{"formula": "rhombohedral LuNb6Cl18", "sg": "No. 148", "case": "(01-12)-oriented surface, 2 Cl termination above Cl", "xc": "r²SCAN+rVV10", "surface energy γ [J m⁻²]": 0.27}
{"formula": "orthorhombic BaSbO(BO3)", "sg": "No. 62", "case": "hydrogen in an interstitial position (H_i)", "xc": "HSE06", "ε(-1/+1) − Ev [eV]": 3.33, "Ec − ε(-1/+1) [eV]": 1.50}
{"formula": "monoclinic NaY(PO4)F", "sg": "No. 12", "case": "chromium replacing yttrium (Cr_Y)", "xc": "r²SCAN with HSE06 band edges", "remark": "further charges may be stable", "PL FWHM (300 K, hole capture, initial charge -1) [eV]": 0.80}
{"formula": "zinc blende indium monophosphide", "case": "diffusion of interstitial silicon, q=+2", "xc": "CCSD(T) embedded in RPA+", "remark": "The region's orbitals weren't clearly set apart from the rest in both structures, so the two regions may not be alike", "3D migration barrier [eV]": 1.22}
{"formula": "C5A3 (C5A3)", "xc": "r²SCAN", "E_hull [meV/atom]": 0.0, "energy of cohesion [eV/atom]": 6.18, "density [g/cc]": 3.06, "observed": "density = 3067 kg/m³ (X-ray density)"}
{"formula": "monoclinic Ba3Bi2Se6", "sg": "No. 12", "case": "(001)-oriented surface, a half layer of Se termination above Bi, from the bulk band edges", "xc": "HSE06", "CBM depth below vacuum [eV]": 4.27}
{"formula": "monoclinic TbO(OH) (terbium oxide hydroxide)", "sg": "No. 11", "case": "(001)-oriented surface, O termination above H, from the bulk band edges", "xc": "HSE06", "remark": "4f levels left out", "ionization potential [eV]": 5.57}
{"formula": "cubic Cr3Ge", "sg": "No. 223", "case": "Cr_Ge–Ge_Cr double antisite, charge: 0", "xc": "r²SCAN", "site-exchange energy for two neighboring atoms [eV]": 2.03}
{"formula": "monoclinic MnP2O6 (manganese(II) metaphosphate)", "sg": "No. 15", "case": "(001)-oriented surface, 2 O termination above O and P, from the bulk band edges", "xc": "r²SCAN+U", "CBM depth below vacuum [eV]": 2.80}
{"formula": "triclinic Ta6S", "sg": "No. 2", "case": "neutral tantalum monovacancy (V_Ta), site 2i at 0.0 0.37 0.29, Ta-rich", "xc": "r²SCAN", "formation energy E_f [eV]": 2.89}
{"formula": "alpha-quartz SiO2", "sg": "P3221", "case": "Hf on Si's site next to interstitial Cu", "xc": "PBE0", "remark": "the host may rearrange around Hf_Si–Cu_i(-1)", "ε(-1/+1) − Ev [eV]": 5.90}
{"formula": "monoclinic GeSiSe3", "sg": "No. 12", "case": "arsenic replacing germanium (As_Ge), in the growth that favours it most", "xc": "r²SCAN+rVV10 with HSE06 band edges", "E_form (EF at midgap) [eV]": 1.08}
{"formula": "GdY15O24", "sg": "C2", "case": "(21-1) surface, ending in 3 O over 3 O, 3 O, 3 O and 6 Y, from the bulk band edges", "xc": "HSE06", "ionization potential [eV]": 6.82}
{"formula": "Mg2Mo3O8", "sg": "P63mc", "case": "interstitial H", "xc": "r²SCAN with HSE06 band edges", "no. of unpaired electrons for defect charge +1": 0.00, "no. of unpaired electrons for defect charge 0": 1, "no. of unpaired electrons for defect charge -1": 0.00}
{"formula": "cubic Mg3ZnO4", "sg": "No. 221", "case": "(100)-oriented surface, MgZnO2 termination above Mg2O2, from the bulk band edges", "xc": "HSE06", "CBM depth below vacuum [eV]": 1.23}
{"formula": "tetragonal LiScO2 (lithium scandium oxide)", "sg": "No. 141", "case": "magnesium replacing scandium (Mg_Sc)", "xc": "r²SCAN with HSE06 band edges", "remark": "further charges may be stable", "PL band width W(300 K) for electron capture by the 0 state [eV]": 0.72}
{"formula": "monoclinic Y(CN2)F", "sg": "No. 11", "case": "oxygen replacing fluorine (O_F)", "xc": "DD-RSH-CAM", "remark": "further charges may be stable", "ε(-1/0) − Ev [eV]": 1.43, "Ec − ε(-1/0) [eV]": 4.30}
{"formula": "monoclinic Sr4AlNbO8", "sg": "No. 14", "case": "(001)-oriented surface, AlO termination above O, from the bulk band edges", "xc": "HSE06", "ionization potential [eV]": 5.62}
{"formula": "triclinic C26H22Bi2Br6S4", "sg": "No. 2", "case": "(-113)-oriented surface, H termination above H2S, from the bulk band edges", "xc": "HSE06", "ionization potential [eV]": 6.20}
{"formula": "monoclinic Cr4As3", "sg": "No. 8", "case": "neutral arsenic monovacancy (V_As), site 2a at 0.64 0 0.48, As-rich", "xc": "r²SCAN", "unrelaxed defect formation energy [eV]": 2.33, "total magnetic moment change ΔM [μB]": 0.6}
{"formula": "monoclinic K3VO3S", "sg": "No. 11", "case": "barium replacing potassium (Ba_K), site 2e at 0.26 0.25 0.5", "xc": "r²SCAN with HSE06 band edges", "remark": "further charges may be stable", "zero-phonon line (ZPL) for hole capture at q = 0 [eV]": 3.39, "dFC (hole capture, initial charge state 0) [eV]": 0.44, "average phonon energy for hole capture in charge state 0 [meV]": 72, "Huang–Rhys factor S (lower bound, hole capture, q = 0)": 6.1, "classical nonradiative hole-trapping barrier (defect charge 0 before capture) [eV]": 4.97, "peak emission energy Eem for hole capture at charge 0 (if radiative) [eV]": 2.95}
{"formula": "orthorhombic Ba4GaSbO8", "sg": "No. 65", "case": "neutral oxygen monovacancy (V_O), site 8o at 0.26 0 0.26, O-rich", "xc": "r²SCAN", "formation energy E_f [eV]": 3.90}
{"formula": "Ruddlesden–Popper Ba3Sn2O7", "case": "antimony replacing tin (Sb_Sn)", "xc": "r²SCAN with HSE06 band edges", "ε(0/+1) − Ev [eV]": 3.52, "Ec − ε(0/+1) [eV]": 0.02}
{"formula": "rhombohedral MgGeTe2", "sg": "No. 166", "case": "gallium replacing germanium (Ga_Ge)", "xc": "r²SCAN+rVV10 with HSE06 band edges", "remark": "further charges may be stable", "ε(-1/+1) − Ev [eV]": 0.30, "Ec − ε(-1/+1) [eV]": 0.33}